First-principles data

According to RPBE//rev-vdW-DF2, scission of surface-bound CNH into surface-bound NH and a carbon adatom on the Al termination of Ni2Al3(10-11) has a reaction barrier measured from the adsorbed reactant of 1.03 eV.

At the RPBE//rev-vdW-DF2 level, the surface reaction SiH(CH3)3_ads → Si(CH3)3_ads + H_ads on Mo(110) with 5.3 × 10¹⁴ cm⁻² of preadsorbed Br (supercell area of 1.12 nm²) (remark: the layer rearranges into a higher form than its reference, and a lower one may exist; the reactant is unbound in this method, so this means little) shows a reaction barrier measured from the adsorbed reactant of 0.44 eV.

At the r²SCAN+rVV10//rev-vdW-DF2 level, the reaction SiH3SiH2SiH2* → SiH2SiH2* + SiH3* on Mo/Si-terminated tetragonal MoSi2(110) (remark: the same calculation in rev-vdW-DF2 missed its lab check; a bond is so stretched that an adsorbate may be little more than its pieces) shows a reaction barrier measured from the adsorbed reactant of 0.53 eV.

At the RPBE//rev-vdW-DF2 level, the reaction Ni(acac)2* → Ni(CH3C(O)CC(CH3)O)(acac)* + H* on Al/Ni-terminated NiAl(110) precovered with 4.9 C2H5 per nm² (1.64 nm² cell, acac: acetylacetonate) (remark: the reactant is unbound in this method, so this means little) shows a reaction barrier measured from the adsorbed reactant of 4.39 eV.

According to RPBE//rev-vdW-DF2, the surface reaction H2O_ads → OH_ads + H_ads on Ru(0001) with 5.9 × 10¹⁴ cm⁻² of preadsorbed C2H5 (supercell area of 1.02 nm²) has a reaction barrier measured from the adsorbed reactant of 1.11 eV, a reverse barrier height, Eb,rev, from products at infinite separation on the surface of 1.01 eV and an apparent activation energy relative to the gas-phase reactant of 1.12 eV.

According to optB88-vdW//rev-vdW-DF2, the reaction Ir(CH2CHCH2)3* → Ir(CH2CHCH2)2(CH2CHCH)* + H* on Ir(111) precovered with 5.6 NH per nm² (1.61 nm² cell) (remark: the same calculation in rev-vdW-DF2 missed its lab check on clean surfaces' barriers; the layer has a lower arrangement that the search missed; the search may have missed a lower arrangement of the layer) has a reaction barrier measured from the adsorbed reactant of 0.89 eV and an apparent activation energy relative to the gas-phase reactant of -0.07 eV.

According to r²SCAN+rVV10//rev-vdW-DF2, the reaction Rh(acac)(cod)* → Rh(cyclo[CCH2CH2CHCHCH2CH2CH])(acac)* + H* on Rh(211) precovered with 11.2 H per nm² (1.78 nm² cell, acac: acetylacetonate, cod: 1,5-cyclooctadiene) (remark: the same calculation in rev-vdW-DF2 missed its lab check on clean surfaces' barriers; the slab's lower magnetic state isn't used) has a reaction barrier measured from the adsorbed reactant of 0.28 eV and an apparent activation energy relative to the gas-phase reactant of -2.78 eV.

At the r²SCAN+rVV10//rev-vdW-DF2 level, the reaction CH2NH2* → CHNH2* + H* on Si/Ti-terminated Ti5Si3(0001) (remark: the same calculation in rev-vdW-DF2 missed its lab check; run without spin, with rev-vdW-DF2's change with spin added; the program warned about an electronic state; the barrier may be too low, as DFT didn't follow the whole path) shows a reaction barrier measured from the adsorbed reactant of 1.07 eV.

According to optB88-vdW//rev-vdW-DF2, the reaction Al(iPr-amd)Cl2* → AlCl2* + iPr-amd* on Al/Cu-terminated η2-CuAl(001) (axes b < c < a) (iPr-amd: N,N'-diisopropylacetamidinate) (remark: the same calculation in rev-vdW-DF2 missed its lab check) has a reaction barrier measured from the adsorbed reactant of 0.19 eV and an apparent activation energy relative to the gas-phase reactant of -1.65 eV.

According to optB88-vdW//rev-vdW-DF2, the reaction CHCHC* → CHC* + CH* on Ru/Si-terminated CsCl-type RuSi(110) precovered with 14.4 Si per nm² (supercell area of 0.97 nm²) (remark: the same calculation in rev-vdW-DF2 missed its lab check on clean surfaces' barriers; the barrier may be far too high, as the path may not begin at the reactant's lowest pose; the surface itself rearranges) has a reaction barrier measured from the adsorbed reactant of 2.03 eV and a transition-state energy relative to that on the clean surface, both referenced to the gas phase of 0.06 eV.

According to r²SCAN+rVV10//rev-vdW-DF2, the dissociation of adsorbed SiH2Cl2 into adsorbed SiHCl2 and H on F-covered, Si-terminated tetragonal WSi2(112) (14.5 F nm⁻²) (supercell area of 1.24 nm²) (remark: the same calculation in rev-vdW-DF2 missed its lab check on clean surfaces' barriers; the surface itself rearranges; the layer rearranges into a lower form than its reference; the layer has a lower arrangement that the search missed; counts from the reactant's rearranged layer; may include a further rebuilding of the surface) has a reaction barrier measured from the adsorbed reactant of 1.02 eV.

At the r²SCAN+rVV10//rev-vdW-DF2 level, breakdown of SiF2CH3 already adsorbed on Co/Si-terminated CoSi2(110) into CH3* and SiF2* (remark: the same calculation in rev-vdW-DF2 missed its lab check) shows a reaction barrier measured from the adsorbed reactant of 0.72 eV.

At the optB88-vdW//rev-vdW-DF2 level, the reaction AlHCl2* → AlHCl* + Cl* on Al/Cu-terminated θ-CuAl2(101) (remark: the same calculation in rev-vdW-DF2 missed its lab check) shows a reaction barrier measured from the adsorbed reactant of 0.10 eV and an apparent activation energy relative to the gas-phase reactant of -1.33 eV.

According to rev-vdW-DF2, dissociation of adsorbed Al(N(CH3)2)2(EtCp) into Al(N(CH3)2)(EtCp) and N(CH3)2, both adsorbed, on Al/Ru-terminated RuAl(110) (remark: this method missed its lab check; an adsorbate's ring lies on the surface, and has nearly left its metal) has a reaction barrier measured from the adsorbed reactant of 1.24 eV.

According to RPBE//rev-vdW-DF2, the reaction Hf(CpH)(NH2)Cl2* → Hf(CpH)(NH2)Cl* + Cl* on Hf/N-terminated HfN(100) has a reaction barrier measured from the adsorbed reactant of 0.27 eV.

At the optB88-vdW//rev-vdW-DF2 level, CH3C* → CH2C* + H* on D0₂₃-ZrAl3(110), Al-terminated (remark: the same calculation in rev-vdW-DF2 missed its lab check) shows a reaction barrier measured from the adsorbed reactant of 0.62 eV.